DFT results

Q: What does optB88-vdW give for Hf2Sn (space group Cmmm)?
A: The density of states within about 0.2 eV of the Fermi energy is 0.701 states/eV per atom.

Q: What does HSE06 hybrid DFT give for NbRuP (space group F-43m)?
A: The calculated energy gap is 0.95 eV.